Q: What does TASK give for a silicon monovacancy near the interface of HfO2 with the (001) face of silicon (in Si, d = 4.6 Å from interface 1 (top Si(001) face/HfO2), site CN = 4 (Si)) (remark: one site in one model; shallow levels aren't counted; the defect moves or rebonds away from this site)?
A: The stable defect charge at EF − EV = 0, with EV that of Si is 0.00 e and the stable charge state with the Fermi level at the conduction band minimum of Si is -1 e.